Simulation summary

Crystal  Symmetry  System  Functional  Remark  Result
amorphous InGaZnO4 (cooled at 3 K/ps)  -  In atom (bonded to 6 O at 2.11 to 2.47 Å), defect-free, quenched sample 3  LAK on r2SCAN geometries  such values missed their lab check, which had only other elements; a learned potential made the glass  indium-115 quadrupolar coupling C_Q -121 MHz
beta-Si3N4  -  Ag_Si, spin magnetic moments of 3 and 2 μB in charge states 0 and -1, respectively  HSE06 + one-dimensional multiphonon theory  from an extrapolated curve; other routes probably dominate; such values missed their lab check badly, and real capture can be far faster  direct multiphonon hole capture cross-section at 300 K, charge state -1 9.2e-15 cm²; direct multiphonon hole capture cross-section at 150 K, charge state -1 1.5e-14 cm²; direct multiphonon hole capture cross-section at 450 K, charge state -1 7.4e-15 cm²; direct multiphonon hole capture coefficient at 300 K for the defect in charge state -1 1.1e-07 cm³/s; E_a(σ_p) near 300 K, q = -1 before capture -0.02 eV
amorphous Y2Si2O7  -  reaction Y-O + HF → Y-F + H-O of one molecule with one Y-O bond, at one 2.22 Å bond picked as typical, with the attacked Y bonded to 7 O, and the leaving O to 1 Si and 2 Y at angles of 100° and 131° to the bond  rev-vdW-DF2 on r2SCAN+rVV10 geometries  the same calculation in r2SCAN+rVV10 missed its lab check on reaction energies; a learned potential made the glass; other bonds change too; the search is unsure in glasses with a metal; the molecule falls apart with no barrier; the attacked bond doesn't fully break  energy change on reaction, starting from the free gas and the gas-free glass (negative when favoured) -0.43 eV
monoclinic HfO2  P21/c  vacancy of Hf next to interstitial H, charge -3, C1 symmetry, local vibrational mode: the highest of 2, mainly a stretch of O-H  PBEsol at r2SCAN's lattice  rough, as the stretch pulls hard on its neighbours  harmonic frequency 2939 1/cm
N substituting for O at the 180° domain wall on (010) in ferroelectric orthorhombic (Pca2_1) ZrO2  -  -1 charge state, 4-coordinated O site, defect position (0.25, 0.25, 0.25) in the nonpolar parent cell, 1 defect/54 Å² of wall, tetragonal mode changing sign across the wall with polar layers in register, local Pbca structure  r2SCAN+rVV10  not checked against measurements; uncorrected for its images' field, which can attract the wall  defect-to-DW binding energy (positive means attraction) 0.010 eV; abs(E_domain 1 − E_domain 2) of the defect 0.000 eV
3C-SiC  F-43m  Ni on C's site  r2SCAN meta-GGA  this charge state isn't settled  Ni–Si nearest-neighbour bond length for charge +2 2.12 Å; Ni off-site displacement, q = +2 1.38 Å; Ni–C nearest-neighbour bond length for charge +1 2.08 Å; Ni off-site displacement, q = +1 1.53 Å; Ni–Si nearest-neighbour bond length for charge 0 2.05 Å; Ni off-site displacement, q = 0 0.30 Å
zinc blende GaN with Ca on 12.5% of the cation sites and Ti on 12.5% of the cation sites  -  stress-free, one quasi-random Ga36Ca6Ti6N48 cell  r2SCAN meta-GGA  not checked against measurements; sensitive to the k-mesh or electronic state  total energy difference with respect to the wurtzite phase 20.0 meV per formula unit
elementary step CH3N(CH3)CH2CH2NCH3* + * → CH3N(CH3)CH2CH2NCH2* + H* on CoSi2(111) with Si termination  -  -  r2SCAN+rVV10//rev-vdW-DF2  the same calculation in rev-vdW-DF2 missed its lab check  activation barrier relative to the adsorbed reactant 1.34 eV
5-layer stack of WS2 in AbA CaC BcB CaC AbA stacking  -  stacking listed bottom to top, anions in uppercase  rev-vdW-DF2  not checked against measurements  VBM relative to the vacuum level above -5.429 eV; E_CBM − E_vac (top side) -4.348 eV
PtF6* + H* → PtF5* + HF* on the Si-terminated PtSi(011) surface (b < a < c)  -  -  RPBE//rev-vdW-DF2  the path may rise further; only an estimate, as no saddle converged; further bonds break past the saddle  activation barrier with respect to the separately adsorbed reactants 1.14 eV
amorphous In-Ga oxide (In:Ga = 1:1)  -  O atom (bonded to 2 In and 1 Ga; 3.77 Å from the defect) at an O vacancy (charge +2; the missing O was bonded to 3 In and 1 Ga; nearest metals In at 2.2 Å, Ga at 2.3 Å, In at 2.5 Å, In at 2.6 Å and Ga at 3.8 Å)  r2SCAN meta-GGA  not checked against measurements; a learned potential made the glass; without the cell's charged background, about 0.2 eV higher per unit of positive charge; with the core hole its sign may differ  ΔE_B(O 1s, initial state) with respect to the pristine-film O average -0.16 eV; initial-state chemical shift of the O 1s XPS binding energy from the same atom's defect-free value 0.07 eV
pseudomorphic Ti on Au(111)  -  1 monolayer  r2SCAN+rVV10  -  workfunction 4.41 eV; d_min between first-ML atoms and substrate Au 2.76 Å; net Bader charge per atom of the first layer 0.54 e; magnitude of the Hirshfeld spin moment per top-layer atom 1.07 μB; ε_d − E_F (top layer) 1.02 eV
TaC(100)-supported Ta_5 cluster (bare support)  -  lowest-energy structure found, unreacted with the surface  r2SCAN+rVV10  this method missed its lab check  energy gain per atom on clustering of isolated adatoms (positive if clustering is favourable) 1.67 eV; adatom detachment energy (one atom, final state an isolated adatom) 1.43 eV; excess energy per atom relative to the bulk metal 1.40 eV; cluster binding energy per atom with respect to atoms in vacuum (> 0 if bound) 6.90 eV
free-standing (211) slab of antipolar orthorhombic (Pbca) Hf0.5Zr0.5O2 with 4 cation layers  -  indices based on a 10.0 × 5.2 × 5.1 Å unit cell, layered Hf/Zr ordering, bare surfaces  one-shot HSE06 on r2SCAN+rVV10 orbitals and geometries  this method missed its lab check; the k-mesh can miss a band edge  bulk-based ionization potential (IP) of the surface with higher E_vac 8.26 eV; depth of the bulk valence band maximum below the lower of the two surface vacuum levels 8.23 eV
single layer of NbOI2-type NbOI2  -  ε_biaxial = -4%, optimised from a polar initial guess  GGA-PBEsol  not checked against measurements; it has no polar well  lattice constant along the metal-oxygen chain axis 3.705 Å; lattice constant along the halogen-bridged axis 7.168 Å; vertical centre-to-centre distance between the highest and lowest atoms 4.61 Å; metal dimerization (long minus short metal-metal distance across the halogen bridges) 1.151 Å; 2D stress along the metal-oxygen chain axis (positive if tensile) -9.63 N/m; 2D stress along the halogen-bridged axis (positive if tensile) -3.12 N/m
reaction 3/2 [RhCl(CO)2]2(g) + 11 SiH3Cl(g) → Rh3Si4(s) + 7 SiCl2(g) + 6 CO(g) + 33/2 H2(g)  -  -  ωB97M(2) with measured sublimation enthalpies and rev-vdW-DF2's formation energy of the solid  the same calculation in ωB97M-V missed its lab check  enthalpy of reaction at 298 K 5.62 eV
gas-phase reaction Al(CH3CH(CH2)CH3)2I → Al(CH3CH(CH2)CH3)2 + I  -  -  rev-vdW-DF2//PBE0-D3(BJ)  not checked against measurements  reaction enthalpy at 298 K 348.8 kJ/mol
bare Cu(111) slab  -  reaction [C4H9S]* + Hf(OiPr)4 → OiPr* + [C4H9S]Hf(OiPr)3* (Hf(OiPr)4 = tetraisopropoxohafnium) at a full inhibitor layer of butanethiol (bound by BuSH → C4H9S* + ½ H2; 6.1 per nm²), 1.48 nm² surface unit cell  r2SCAN+rVV10  not checked against measurements; a product has no bond to the surface, and might desorb; a surface atom is drawn up, over an unknown barrier  adsorbed-product state energy with respect to the isolated reactants 2.51 eV
gaseous MgCl(NH2)  -  name: amidochloromagnesium  r2SCAN-D4//ωB97X-D3(BJ)  not checked against measurements  IE_v 8.99 eV; ionization energy (adiabatic) 8.79 eV; vertical electron affinity EA_v 0.25 eV; adiabatic electron affinity 0.73 eV; anion vertical electron detachment energy (VEDE) 1.40 eV
amorphous 1:1:4 indium-gallium-zinc oxide  -  Ga atom (bonded to 4 O; 3.56 Å from the defect) at interstitial H (charge -1; as H on metal; nearest metals Zn at 1.7 Å, In at 1.9 Å, Zn at 2.5 Å, In at 2.9 Å and Zn at 3.2 Å)  r2SCAN meta-GGA  not checked against measurements; a learned potential made the glass; usually not the lowest form at this charge; without the cell's charged background, about 0.2 eV higher per unit of positive charge; with the core hole its sign may differ  ΔE_B(Ga 1s, initial state) with respect to the pristine-film Ga average -0.25 eV; initial-state chemical shift of the Ga 1s XPS binding energy from the same atom's defect-free value 0.03 eV
clean Si(001)-2×1 with +1.5% in-plane biaxial strain  -  reaction SiHCl3(g) → SiHCl2* + Cl* (dissociative adsorption; the two halves go to the two atoms of one dimer) at whichever two nearby dimer atoms give the lowest path (bare Si and bare Si), surface cell area 2.44 nm²  RPBE//r2SCAN+rVV10  not checked against measurements  reactant adsorption energy (negative if bound) 0.14 eV; E(product) − E(separated reactants) -1.58 eV
the reaction SiHCl3* → SiHCl2* + Cl* on Rh(211)  -  -  rev-vdW-DF2  not checked against measurements  ΔE of reaction with adsorbates at infinite separation -1.92 eV
Ir  Fm-3m  free-standing 1.09 nm thick (110) film, 8 atomic layers, with 9.5 N atoms/nm² adsorbed in an ordered layer on the top face  r2SCAN meta-GGA  the adsorbed layer is unstable against desorbing as molecules  relaxed d_1,2 (top layer = 1) 1.562 Å; relaxed d_2,3 (top layer = 1) 1.427 Å; relaxed d_3,4 (top layer = 1) 1.332 Å
[1-210] symmetric tilt grain boundary with (10-12) boundary plane in hcp Ti  -  -  RPBE  not checked against measurements  work of separation 3.34 J/m^2